Simulation summary

[r²SCAN] Ca3Pt2Sb3 (Cmcm): Im ε_inter at ħω = 0.5 eV = 17, Im ε_inter at ħω = 0.75 eV = 14, Im ε_inter at ħω = 1 eV = 14, Im ε_inter at ħω = 1.25 eV = 13, Im ε_inter at ħω = 1.5 eV = 13, Im ε_inter at ħω = 2 eV = 15
[r²SCAN] Sr2Zr2Sb2OF2 (I4/mmm, no. 139): 2p orbital population per O atom (occupied states) = 4.9, O 2p-band center vs. EF (occupied states) = -6.11 eV, 2p orbital population per F atom (occupied states) = 5.8, F 2p-band center vs. EF (occupied states) = -6.68 eV
[r²SCAN+rVV10] C8H11BO4 (P-1, no. 2): electron effective mass at 16° from [111] = 1.9 m_0, electron effective mass at 3° from [10−1] = 4.0 m_0, electron effective mass me* (17° off the b-axis) = 14 m_0
[r²SCAN+rVV10] CeEuCuTeSe2 (Cmcm, no. 63): Ce local moment = 1.04 Bohr magnetons, Eu local moment = 6.86 Bohr magnetons, Se local moment = -0.03 Bohr magnetons
[r²SCAN] rhombohedral Sm: Sm 5d PDOS at EF (states/eV/Sm atom) = 0.96
[r²SCAN+rVV10] NbNi2Te2Se (P2_1/m, no. 11): ΔEf = -0.47 eV/atom
[r²SCAN+rVV10] LiMgBrCl2 (P2_1/m, no. 11): CBM effective mass = 0.39 m_0
[r²SCAN] ZrMnRh2 (Fm-3m, no. 225): Zr 4d PDOS at EF (states/eV/Zr atom) = 0.39, Mn 3d PDOS at EF (states/eV/Mn atom) = 0.090, Rh 4d PDOS at EF (states/eV/Rh atom) = 0.22
[r²SCAN] MnFe6Co (R-3m, no. 166): ΔEf = -0.01 eV/atom
[r²SCAN] orthorhombic BaF2 (Pnma, no. 62): bulk modulus B = 61 GPa [lab value: bulk modulus 79 GPa (PbCl2 type)]
[r²SCAN] Sc5Pd9Si7 (P-6): electronic density of states at the Fermi level N(EF) = 0.29 per eV per atom
[r²SCAN] Ca2Cu2In (Immm, no. 71): real relative permittivity (n² − k²) at 633 nm = -12, imaginary part of the relative permittivity at 633 nm = 8.5
[r²SCAN+rVV10] C16H12BrClO2S (P-1, no. 2): CBM effective mass = 3.80 m_0
[r²SCAN+rVV10 shifted to the HSE06 gap] Cs3Au3Bi2 (R-3m, no. 166): refractive index perpendicular to the c axis at 589 nm = 4.15, refractive index n in the crystallographic c direction at λ = 589 nm = 4.37
[r²SCAN] Sr4Pd3Sn (Pmm2): 4d orbital population per Pd atom (occupied states) = 9.7, Pd 4d-band center vs. EF (occupied states) = -2.52 eV, 5s orbital population per Sn atom (occupied states) = 1.7, Sn 5s-band center vs. EF (occupied states) = -7.30 eV, 5p orbital population per Sn atom (occupied states) = 3.7, Sn 5p-band center vs. EF (occupied states) = -1.85 eV
[r²SCAN+rVV10] K2MnP2S6 (P21/c): elastic stiffness C11 = 83.8 GPa, elastic stiffness C12 = 11.7 GPa, elastic stiffness C13 = 11.9 GPa, elastic stiffness C22 = 33.7 GPa, elastic stiffness C23 = 14.6 GPa, elastic stiffness C33 = 24.7 GPa
[r²SCAN] ordered Cs0.25Na0.75Li3GeO4 (I4/m, no. 87): average Bader charge of Cs = 0.83 e, average Bader charge of Na = 0.88 e, average Bader charge of Li = 0.89 e, average Bader charge of Ge = 2.36 e, average Bader charge of O = -1.48 e
[r²SCAN] SrCoIrP2 (I-4m2): Bader volume averaged over Sr sites = 18.3 Å³, Bader volume averaged over Co sites = 11.5 Å³, Bader volume averaged over Ir sites = 19.1 Å³, Bader volume averaged over P sites = 19.4 Å³
[r²SCAN] LaRhCuGa2 (I-4m2, no. 119): average Bader charge of La = 1.56 e, average Bader charge of Rh = -0.96 e, average Bader charge of Cu = -0.35 e, average Bader charge of Ga = -0.13 e
[r²SCAN] Pa2NpO6 (P-3m1, no. 164): μ_0M_s = 0.094 T, spin polarisation at the Fermi level = 99 %
[r²SCAN] ordered PtZn2Ga0.5Al0.5 (P-6m2, no. 187): wavelength of the reflectance dip = 690 nm, reflectance at the dip = 46 %
[r²SCAN] CoPd3 (Imm2, no. 44): fractional change in magnetic moment per fractional change in volume = -0.09, bulk modulus −V(∂P/∂V) = 169 GPa
[r²SCAN] RbCrPuO6 (P21): ΔEf = -2.42 eV/atom
[r²SCAN] CoNi4Zn (P4/mmm, no. 123): Im ε_inter at ħω = 0.5 eV = 118, Im ε_inter at ħω = 0.75 eV = 78, Im ε_inter at ħω = 1 eV = 53, Im ε_inter at ħω = 1.25 eV = 34, Im ε_inter at ħω = 1.5 eV = 27, Im ε_inter at ħω = 2 eV = 19
[r²SCAN shifted to the HSE06 gap] Li6Zn3(BO3)4 (P-1, no. 2): index of refraction at 37° to the b-axis for a wavelength of 589 nm = 1.59, refractive index at 589 nm in a direction 9° from the a axis = 1.65, n(589 nm) at 14° from c = 1.66
[r²SCAN] Ir2FeGa (Fm-3m, no. 225): ωp = 4.45 eV, rms Fermi velocity ⟨v_F²⟩^(1/2) = 4.51 ×10⁵ m/s, interconnect figure of merit ρλ = 17.2 ×10⁻¹⁶ Ω m², transport spin polarization = 73 %
[r²SCAN] La2Pd3Ga4Si (P-4m2, no. 115): real relative permittivity (n² − k²) at 633 nm = -6.0, imaginary part of the relative permittivity at 633 nm = 18
[HSE] Li2GeBr4 (Fdd2, no. 43): calculated direct band gap = 3.65 eV, calculated electronic band gap Eg with SOC included = 3.17 eV
[r²SCAN+U] Ni(NO3)3 (Ima2, no. 46): fractional change in magnetic moment per fractional change in volume = 1.34, bulk modulus −V(∂P/∂V) = 25.1 GPa
[r²SCAN+rVV10] KLiPaSe3 (P2_1/m, no. 11): ΔEf = -1.58 eV/atom
[r²SCAN] Pd9AgSb2 (P4/mmm, no. 123): 5p orbital population per Sb atom (occupied states) = 3.0, Sb 5p-band center vs. EF (occupied states) = -4.83 eV
[r²SCAN] BaHg (Pm-3m, no. 221): L* = 84, CIE 1976 a* coordinate = -2, colour coordinate b* = -3, CIE 1976 a,b chroma = 3